- Al5In6Cu12TlS24 (C2, No. 5), light: sun, lifetime: 1, gap: own, bands: semilocal: a photovoltaic cell's simulation (drift-diffusion, with r2SCANh's gap and AMSET on r2SCAN's bands) solar cell efficiency 17.6 %, Voc (solar illumination) 0.83 V, short-circuit responsivity under the solar spectrum 269 mA/W, FF under sunlight 79 %
- Zn2SrN2 (P-3m1, No. 164), light: sun, lifetime: 1, gap: HSE06, bands: semilocal: a photovoltaic cell's simulation (drift-diffusion, with HSE06's gap and AMSET on r2SCAN's bands) solar cell efficiency 18.6 %, Voc (solar illumination) 0.98 V, short-circuit responsivity under the solar spectrum 234 mA/W, FF under sunlight 81 %